Simulation summary

With SCAN0, we obtain for a Sb dopant on a Te site (Sb_{Te}) in Li₂BaSiTe₄ (#121) (1 in 16) a calculated E_LUMO − E_HOMO of 1.587 eV, a total spin magnetic moment of the cell of 1 Bohr magnetons and a largest local magnetic moment (spin contribution) of 0.446 Bohr magnetons.

With r2SCAN, we obtain for the (100) facet of Sr₂AgAl (#11) (11.9 Å film) a surface energy of 0.53 J m⁻².

Calculations on a Ru dopant on a vanadium site (Ru_{V}) in ZnV₂O₄ (#141) (1 in 8) with PBEsol yield a substitutional energy of 3.83 eV.

With r2SCAN, we obtain for Mg12PdIn3 (P4/mmm) an a-axis length of 4.398 angstrom and a cell parameter along the c axis of 17.43 angstrom.

With HSE06, we obtain for a neutral Ge self-interstitial (Geᵢ) in ordered Ge₀.₆Si₀.₄ (#44) (30-atom cell) a calculated largest gap near EF of 0.682 eV. In experiments on Ge0.6Si0.4 (alloy, amorphous), the optical gap is 1.53 eV (film, hydrogenated (about 10 at.% H), E04 gap (absorption 10^4 cm-1), photothermal deflection spectroscopy).

With HSE12s, we obtain for Ca₆Mg₃Cu₁₀Au₂Ga₉ (#3) (far pair) (remark: doubtful: it includes the strain energy of another functional's geometry) an E_int of the pair (< 0 for attraction) of -0.450 eV.

With HSE06, we obtain for Au₂CuAgIn₄Te₈ (#38) (remark: doubtful: it includes the strain energy of another functional's geometry) an enthalpy of mixing ΔH_mix from the I-42m end members AuCuIn₂Te₄ and AuAgIn₂Te₄ of 2.388 meV atom⁻¹.

With r2SCAN, we obtain for a Zn dopant on a Mo site (Zn_{Mo}) in wolframite-type MgMoO₄ (1 in 4) an a-axis length of 4.662 angstrom, a cell length b of 5.769 angstrom, a cell parameter along the c axis of 4.983 angstrom, an average nearest-neighbor distance at the 4-coordinate dopant site of 1.961 angstrom and a ΔV_atom/V_atom of 2.330 %.

With PBEsol, we obtain for a neutral Nb vacancy (site 2 of 5) in Nb12Al3Sn (Pmmm) (32-atom cell) an electronic density of states near the Fermi level (within about 0.4 eV) of 1.109 states/eV per atom.

With PBEsol, we obtain for the (100) facet of RuCoNi (#12) (10.5 Å film) a magnetic moment of 0.45 μB per atom.

Calculations on a Cu dopant on a Mo site (Cu_{Mo}) in MoIr₃ (#194) (1 in 6) with LDA yield an electronic density of states near the Fermi level (within about 0.4 eV) of 0.626 states/eV per atom.

Calculations on a neutral Ru-on-La antisite defect (Ru_{La}) in La₂RuPd (#225) (32-atom cell, from the pure elements) with HSE06 (remark: doubtful: it includes the strain energy of another functional's geometry) yield an energy of formation of 2.91 eV.